DFT results

crystal & space group & method & calculated band gap of the free-standing monolayer [eV] \\
\hline
monoclinic Sb$_2$SiS$_6$ & #15 & r2SCAN+rVV10 & 2.44 \\